Simulation summary

When MgHgZn2Te4 in P-4m2 (ε = -2.25% along [100], all other strain components zero) is calculated with PET-OMat-S (machine-learned potential), the lowest optical phonon frequency at Γ (imaginary shown as negative) is 28.07 cm-1. We ran PET-MAD-S 1.6 (machine-learned potential) on YAlGa2N4 in R3m and found that its lowest optical phonon frequency at Γ (imaginary shown as negative) is 94.55 cm-1. When Zn5HgS6 in P3m1 is calculated with Stillinger-Weber (force field), the lowest optical phonon frequency at Γ (imaginary shown as negative) is 32.57 cm-1. When Ag5CdPb2 in Pmm2 is calculated with PET-OMAD-S (machine-learned potential), the lowest optical phonon frequency at Γ (imaginary shown as negative) is 36.30 cm-1. When InGaN2 in P-4m2 (applied [110]–[001] shear of +5.4%) is calculated with GFN1-xTB (tight binding), the lowest optical phonon frequency at Γ (imaginary shown as negative) is 102.8 cm-1. We ran PBE on ScInGa2O6 in R3 ((0001)-plane biaxial strain: +2.4%, cell clamped out of plane) and found that its lowest optical phonon frequency at Γ (imaginary shown as negative) is 121.1 cm-1, its mean electronic dielectric constant ε_∞ is 4.928, its directionally averaged long-wavelength refractive index is 2.220 and its optical anisotropy Δn (n_e − n_o) is -0.086. When w-BAs (-1% biaxial strain parallel to (0001)) is calculated with PBE, the lowest optical phonon frequency at Γ (imaginary shown as negative) is 133.2 cm-1, the mean electronic dielectric constant ε_∞ is 9.635, the directionally averaged long-wavelength refractive index is 3.104 and the optical anisotropy Δn (n_e − n_o) is 0.133. When unstrained BAs (zincblende, F-43m) is measured, the refractive index is 3.29 (298 K). We ran GFN1-xTB (tight binding) on NiCu7 in Cmmm and found that its lowest optical phonon frequency at Γ (imaginary shown as negative) is 73.87 cm-1. When MgB2TiO6 in R-3 is calculated with PBE, the lowest optical phonon frequency at Γ (imaginary shown as negative) is 234.2 cm-1. When Sr2CaTi2O7 in I4mm is calculated with rigid-ion Morse (force field), the lowest optical phonon frequency at Γ (imaginary shown as negative) is 93.12 cm-1. We ran Stillinger-Weber (force field) on HgZn3S4 in P-4m2 ((001)-plane biaxial strain: +2.4%, cell clamped out of plane) and found that its lowest optical phonon frequency at Γ (imaginary shown as negative) is 48.14 cm-1. When TaNbCo6 in P4/mmm is calculated with MACE-MPA-0 (machine-learned potential), the lowest optical phonon frequency at Γ (imaginary shown as negative) is 120.4 cm-1.